Simulation summary

Crystal & Case & Theory & Remark & Vibrational frequency in the harmonic approximation [cm^-1] \\
\hline
Si(100)-(2×1), with one OH and one H on each dimer, and every OH on the same side of the row & gain peak (mostly the N-C stretch of CH3 bonded to N; the higher in wavenumber of 2 such) in the infrared difference spectrum (after less before, reacting groups only, field normal to the surface, 20 cm-1 line width) of the step O-H* + Hf(NEtMe)4 → O-Hf(NEtMe)3* + HNEtMe, 1.2 nm² cell & r²SCAN+rVV10 & the product may have lower forms & 1172 \\